ZnSn3O4 (P4mm) was studied in HSE06@PBE, where its calculated band gap equals 1.75 eV.
Mg4S2SeTe (P3m1) was studied in DFT-PBEsol, where its mean electron effective mass equals 0.24 electron masses.
Within SOGGA, Sc6AsN5 (P31m) (+1% equibiaxial strain in (0001)) is found to have an energy relative to the unstrained cell of 0.581 meV/atom and a mean in-plane stress, positive in tension of 0.539 GPa.
Within DFT (LDA), Hf3Zr3PtSb2 (P-62m) (remark: doubtful: it includes the strain energy of another functional's geometry) is found to have a formation energy of -0.75 eV per atom.